DFT results

1. BaSr3Sb2O (I4mm): r²SCAN+rVV10 Pugh's ratio B/G 1.52, longitudinal sound velocity v_L 3.99 km/s, shear wave velocity 2.36 km/s, average sound velocity 2.62 km/s, characteristic Debye temperature Θ 246 K, κ_L,min 0.49 W/mK
2. BaGaTaO5 (C2/c): r2SCAN (remark: elastically unstable) stiffness coefficient c46 22.6 GPa
3. RbKCdF4 (I4mm): r2SCAN average volume per atom 19 Å³ per atom
4. LaAuInGa (F-43m): r2SCAN optical reflectivity R at 450 nm 51 %, optical reflectivity R at 550 nm 67 %, optical reflectivity R at 633 nm 71 %, optical reflectivity R at 650 nm 71 %
5. Cs3Tl(SeO4)2 (P-3m1): r2SCAN m*_DOS (electrons) 0.61 m_0, conduction-band effective DOS at room temperature 1.2e+19 cm⁻³, spacing of the two lowest CBs 1.16 eV, m_h 2.9 m_0, hole density-of-states effective mass 4.0 m_0, hole effective density of states (Nv) at room temperature 2e+20 cm⁻³
6. Th(C2O4)2·4H2O (C2/c): r²SCAN+rVV10 m*_DOS (electrons) 3.1 m_0, conduction-band effective DOS at room temperature 1.3e+20 cm⁻³, spacing of the two lowest CBs 0.16 eV, m_h 7.6 m_0, hole density-of-states effective mass 14 m_0, hole effective density of states (Nv) at room temperature 1.3e+21 cm⁻³
7. Sc3Ru (Immm): r2SCAN electric field gradient V_zz at Ru 10.6 ×10²¹ V/m², (V_xx − V_yy)/V_zz at the Ru site 0.98, magnitude of e²qQ/h at the Ru site 117 MHz, highest NQR transition frequency for Ru 31.2 MHz
8. NaGeVSe3 (P21/m): r²SCAN+rVV10 m_e* along b 4.0 m_0, effective electron mass at 6° to the ab-plane normal 4.2 m_0, m_e* at 6° from a 9.4 m_0